Simulation summary

[MS0] triclinic AlGaIn2Se2Te2 [P1] (remark: doubtful: it includes the strain energy of another functional's geometry): enthalpy of mixing ΔH_mix from the Cm end members In2AlGaSe4 and In2AlGaTe4 = 3.611 meV atom⁻¹